Simulation summary

According to CAM-B3LYP, a neutral Co-on-Ac antisite in Ac2CoSnO6 (space group C2/m) (30-atom cell) (remark: not the ground state) has a theoretical highest occupied to lowest unoccupied eigenvalue gap of 3.855 eV, a total spin moment per cell of 13 μB and a maximum spin magnetic moment on a single atom of 3.176 μB.
At the DFT (LDA) level, a neutral missing La atom (14-fold site) in ordered Mg0.75Zn0.25La (space group No. 123) (32-atom supercell, elemental reference states) (remark: doubtful: it includes the strain energy of another functional's geometry) shows a formation enthalpy of 1.97 eV.
According to hybrid DFT (HSE06), the Al2AuTi3(010) surface (space group No. 65) (film thickness 11.7 Å) has a theoretical energy gap of 0.00 eV.
According to DFT (PBEsol), the (101) surface of Sc3Ru2Al (space group P4/mmm) (12.3 Å film) has a surface formation energy of 2.15 J/m².
According to DFT (PBEsol), a neutral interstitial H atom in Cl6KRb2Rh (space group No. 164) (30-atom simulation cell) has a total spin moment per cell of 1 μB and a maximum spin magnetic moment on a single atom of 0.639 μB.
According to mBEEF, a neutral P-on-Ga antisite defect (site 2 of 2) in AlAs2Ga3P2 (space group No. 35) (32-atom supercell, elemental reference states) (remark: doubtful: it includes the strain energy of another functional's geometry) has a formation enthalpy of 3.10 eV.
According to DFT (r2SCAN), the CaCu3Mg3(0001) surface (space group No. 176) (film thickness 10.6 Å) has a work function φ of 3.43 eV.
At the DFT (r2SCAN) level, Nb2VO6 (space group P42/mnm) (remark: not the ground state) shows an average DOS within approximately ±0.4 eV of the Fermi level of 0.275 states/eV per atom, a spin polarization ratio near the Fermi energy of 71.84 % and a maximum spin magnetic moment on a single atom of 2.027 μB.
At the DFT (PBEsol) level, a Li dopant on a Cu site (next to 3 Ag and 9 Cu) in AgCo2Cu (space group No. 156) (Li doping level: 16.7%) shows an average DOS within approximately ±0.4 eV of the Fermi level of 0.779 states/eV per atom, a spin polarization ratio near the Fermi energy of -53.73 %, a total spin moment per cell of 19.32 μB and a maximum spin magnetic moment on a single atom of 1.715 μB.
According to DFT (r2SCAN), FeB-type GeZr has an average DOS within approximately ±0.2 eV of the Fermi level of 0.227 states/eV per atom.
According to optB88-vdW, a neutral missing S atom (site 3 of 4) in NbPt2S8Sn (space group No. 12) (24-atom simulation cell) has an average DOS within approximately ±0.4 eV of the Fermi level of 0.347 states/eV per atom.
At the DFT (r2SCAN) level, Au2RhSc (space group No. 123) shows an average DOS within approximately ±0.4 eV of the Fermi level of 0.167 states/eV per atom.